Calculations on the (210) facet of cubic WKO<sub>3</sub> (Pm-3m) with r²SCAN+rVV10 yield a vacuum work function of 2.99 eV.

Calculations on monoclinic BiSbSiO<sub>5</sub> (P2<sub>1</sub>) with DFT (r2SCAN) yield a K<sub>0</sub> of 23 GPa.

Calculations on cubic ordered RuGa<sub>0.5</sub>Al<sub>0.5</sub> (Fm-3m) with DFT (r2SCAN) yield a transport spin polarization (negative if minority spins dominate) of 0.00 %, a minimum plasma frequency over all directions of 7.23 eV, a largest principal value of the plasma frequency tensor of 7.23 eV, a product of bulk resistivity and electron mean free path of 6.0 10⁻¹⁶ Ω m², a product of bulk resistivity and mean free path along the most favourable axis of 6.0 10⁻¹⁶ Ω m² and a product of bulk resistivity and mean free path along the least favourable axis of 6.0 10⁻¹⁶ Ω m².

Calculations on the (1-10) facet of triclinic W<sub>2</sub>CuLa<sub>6</sub>O<sub>13</sub>Cl<sub>5</sub> (P-1) with r²SCAN+rVV10 yield a surface energy γ of 0.77 J m-2.

With DFT (r2SCAN), we obtain for trigonal V<sub>7</sub>Li<sub>2</sub>S<sub>8</sub> (P-3m1) a magnetic moment per atom of 0.00 μB per atom.

With DFT (r2SCAN), we obtain for the (310) facet of A15 Nb<sub>3</sub>Sb a surface energy γ of 2.18 J m-2.

With r²SCAN+rVV10, we obtain for the (221) facet of orthorhombic AlLi<sub>3</sub>Sb<sub>2</sub> (Cmce) an E<sub>vac</sub> − E<sub>VBM</sub> of 4.04 eV.

With DFT (r2SCAN), we obtain for the (10-11) facet of rhombohedral RhNi<sub>3</sub>Te<sub>8</sub> (R-3) a surface energy γ of 0.35 J m-2.

Calculations on orthorhombic Sc<sub>2</sub>ZnSe<sub>4</sub> (Pnma) with DFT (r2SCAN) yield a magnetic moment per atom of 0.00 μB per atom.

Calculations on an Er2RhSi3(112) slab (Fmmm, No. 69) with r²SCAN+rVV10 yield a surface energy γ of 1.60 J m-2.

Calculations on W12Po2Se11S11 (P31m) with DFT (r2SCAN) yield a high-frequency dielectric constant ε<sub>∞</sub> (r2SCAN) of 11.62.

With hybrid DFT (HSE06), we obtain for orthorhombic ordered Mg<sub>0.9375</sub>Cd<sub>0.0625</sub>O (Cmmm) a calculated E<sub>gap</sub> of 5.51 eV.